Relaxed structures from a DFT study of Hf on La's site next to N on O's site in La2O3 (P-3m1); on the O site with 6 La at a mean 2.73 Å

They can include metastable forms, forms that only their symmetry keeps from distorting, and reference structures, such as a clean host or a free molecule. Many lattices were held, and may come from another functional. Learned potentials proposed many of the starting structures, and made any amorphous part.

A supercell with the defect (1 Hf, 47 La, 1 N and 71 O atoms, charge +1, net moment 1 μB), relaxed in HSE06:
120
Lattice="0 13.6321 0 11.8057 -6.816 0 0 -6.816 -12.254" pbc="T T T"
O 3.938 -0.003 -12.253
O 7.847 -6.815 -12.235
O 9.824 -3.389 -12.245
O 7.849 -0.036 -12.204
O 1.956 -3.184 -12.084
La 0.073 -4.479 -10.767
La 11.79 -4.501 -10.758
La 7.901 2.234 -10.762
La 3.955 2.32 -10.76
La 1.958 5.766 -10.781
La 5.988 -7.981 -10.73
La 9.87 -7.925 -10.736
La 7.839 -4.578 -10.747
La 3.874 -4.496 -10.747
La 9.724 -1.189 -10.73
La 1.971 -1.108 -10.727
La 5.87 -1.102 -10.73
O 11.795 -2.185 -10.16
O 9.912 1.1 -10.187
O 7.92 -9.116 -10.113
O 5.851 -5.7 -10.124
O 9.839 -5.659 -10.102
O 7.812 -2.304 -10.084
O 1.968 1.217 -10.116
O 5.906 1.165 -10.095
O 3.95 4.621 -10.149
O 11.793 -9.06 -10.042
O 1.959 -5.645 -9.99
O 3.945 -2.241 -10.032
O 11.795 -11.342 -8.286
O 5.955 -7.964 -8.314
O 9.84 -7.922 -8.297
O 7.847 -4.568 -8.322
O 3.937 -4.536 -8.251
O 11.795 -4.488 -8.334
O 1.968 -1.099 -8.259
O 5.897 -1.101 -8.275
O 9.783 -1.149 -8.325
O 7.909 2.246 -8.344
O 3.95 2.322 -8.331
O 1.965 5.671 -8.272
La 5.893 -5.685 -7.66
La 11.776 -2.23 -7.676
La 9.862 1.13 -7.676
La 1.97 1.188 -7.69
La 3.961 4.58 -7.676
La 11.797 -9.077 -7.646
La 9.837 -5.654 -7.647
La 3.94 -2.263 -7.643
La 7.826 -2.3 -7.624
La 5.912 1.172 -7.648
La 7.915 4.516 -7.639
La 1.954 7.962 -7.623
O 11.751 -0.029 -6.156
O 7.941 -6.796 -6.07
O 1.946 -3.397 -6.118
O 5.94 -3.405 -6.133
O 9.807 -3.413 -6.132
O 7.822 0.021 -6.067
O 0.007 0.062 -6.1
O 3.913 0.076 -6.086
O 1.975 3.314 -6.061
O 5.961 3.398 -6.139
O 9.808 3.412 -6.14
O 3.979 6.747 -6.11
La 1.96 -1.167 -4.708
La 9.834 -7.916 -4.583
La 3.953 -4.563 -4.619
La 7.893 -4.555 -4.588
La 5.914 -1.111 -4.593
La 9.837 -1.144 -4.596
La 3.872 2.217 -4.596
La 0.058 2.258 -4.614
La 7.861 2.271 -4.597
La 11.794 2.269 -4.615
La 1.986 5.647 -4.601
La 5.901 5.653 -4.59
O 3.938 -2.284 -3.984
O 11.796 4.539 -3.965
O 1.967 7.933 -3.993
O 9.904 -5.635 -3.883
O 7.859 -2.274 -3.927
O 9.834 1.134 -3.944
O 5.855 1.177 -3.887
O 0.004 4.518 -3.941
O 3.94 4.467 -3.912
O 7.895 4.554 -3.919
O 5.919 7.939 -3.95
O 1.954 1.046 -3.849
O 1.959 -1.052 -2.286
O 9.848 -1.143 -2.159
O 1.983 5.684 -2.195
O 5.883 5.66 -2.16
O 0.004 9.091 -2.18
O 3.94 9.073 -2.196
O 7.913 -4.567 -2.132
O 5.891 -1.121 -2.144
O 0.281 2.185 -2.105
O 7.852 2.265 -2.146
O 9.869 5.719 -2.1
O 3.641 2.102 -2.032
Hf 1.924 0.899 -1.703
La 3.919 -2.286 -1.569
La 9.938 -5.632 -1.511
La 7.874 -2.279 -1.516
La 9.84 1.128 -1.522
La 5.875 1.157 -1.511
La 0.039 4.529 -1.508
La 3.901 4.495 -1.491
La 7.869 4.55 -1.509
La 1.972 7.944 -1.533
La 5.911 7.933 -1.522
La 0.031 11.354 -1.542
O 0.45 0.151 -0.274
N 3.567 0.195 -0.219
O 9.951 -3.433 -0.071
O 5.817 3.377 -0.064
O 1.973 10.305 -0.104
O 5.91 -3.403 -0.013
O 0.003 6.822 -0.01
